First-principles data

formula, case, method, remark, segregation energy ΔE_seg from a bulk Ru substitutional site (negative if bound) [eV]
Cu segregating to the (21-31) twin boundary of hexagonal close-packed Ru, "Ru substitutional site, 0.9 Å off the boundary plane, 1 solute/0.93 nm²", r2SCAN, this method missed its lab check, -0.70